{"compound": "Cs2CaCl4", "space_group": "I4/mmm", "method": "PET-MAD-S 1.6 (machine-learned potential)", "E_form [eV/atom]": -2.54}
{"compound": "PtPb3SeTe3", "space_group": "R3m", "method": "DFT (PBEsol)", "E_form [eV/atom]": -0.30}